DFT results

Task: estimate the GGA-PBEsol result for an Y adatom on Hf(0001).
Answer: shortest distance to an Hf atom at the most stable adsorption site 3.08 angstrom, height h at the preferred adsorption site, above the top atom of the clean surface 2.43 angstrom and unsigned Hirshfeld spin moment of the adatom in its ground-state adsorption site 0.00 μB